Formula	Symmetry	System	Functional	Remark	Result
AgPt4Ca	F-43m, #216	-	BEEF-vdW	-	near-Fermi-level density of states (DOS, window half-width ≈ 0.4 eV) 0.538 states/eV per atom
W3VSe8	P-6m2	I substituting for Se (site 3 of 4), 1 in 24	r2SCAN+D3(BJ)	-	near-Fermi-level density of states (DOS, window half-width ≈ 0.4 eV) 0.202 states/eV per atom; degree of spin polarisation around E_F -21.55 %; total spin moment per cell 2.684 μB; maximum local spin moment 0.953 μB
Ta2GaC MAX phase	P63/mmc	Bi substituting for Ga, 1 in 8	r2SCAN	-	near-Fermi-level density of states (DOS, window half-width ≈ 0.4 eV) 0.379 states/eV per atom
Al6AuDy2Si4	R-3m, #166	-	MS-B86bl	not the ground state	near-Fermi-level density of states (DOS, window half-width ≈ 0.4 eV) 0.586 states/eV per atom; degree of spin polarisation around E_F -65.04 %; maximum local spin moment 4.450 μB